Simulation summary

r2SCAN+rVV10 predicts that orthorhombic MgTiGeO₅ in Amm2, no. 38 (remark: doubtful: it includes the strain energy of another functional's geometry) has a formation energy of -2.70 eV per atom. SevenNet-l3i5 (machine-learned potential) gives orthorhombic CoNi₂RhAl₄ in Pmmm, no. 47 a formation energy of -0.76 eV per atom. PET-MAD-S 1.6+D3(BJ) (machine-learned potential) gives rhombohedral PbSrF₂I₂ in R3̄m, no. 166 a formation energy of -2.47 eV per atom. r²SCAN predicts that tetragonal Pb₂ZrTiO₆ (lead zirconate titanate 50/50) in P4/mmm, no. 123 has a formation energy of -2.64 eV per atom. optB88-vdW predicts that hexagonal TaMo₃S₈ in P6̄m2, no. 187 has a formation energy of -1.12 eV per atom. MS2 predicts that monoclinic NbW₃CN₃ in Cm, no. 8 (remark: doubtful: it includes the strain energy of another functional's geometry) has a formation energy of 0.00 eV per atom. PBE gives monoclinic Pt₂Ni₂GeSi₃ in Pm, no. 6 a formation energy of -0.54 eV per atom. AM05 gives hexagonal MoC₂ in P6₂22, no. 180 a formation energy of 1.13 eV per atom. PBEsol predicts that cubic ZrSiO₄ (zirconium(IV) silicate) in F4̄3m, no. 216 (remark: doubtful: it includes the strain energy of another functional's geometry) has a formation energy of -3.00 eV per atom. In experiments on ZrSiO4 (phase not stated), the formation enthalpy is -2023.8 kJ/mol (298 K). PET-MAD-S 1.6 (machine-learned potential) predicts that monoclinic ScInGaN₃ in C2/c, no. 15 has a formation energy of -0.73 eV per atom. PBEsol gives gamma-iron(II) orthosilicate a formation energy of -1.78 eV per atom. Measurements on it find a formation enthalpy of -2.1787 eV/atom (γ, 298 K). LDA predicts that magnesium titanium trioxide perovskite in Pnma, no. 62 (remark: doubtful: it includes the strain energy of another functional's geometry) has a formation energy of -3.17 eV per atom. Experiment gives MgTiO3 (R-3) a formation enthalpy of -1576.2 kJ/mol, or -3.2672 eV/atom.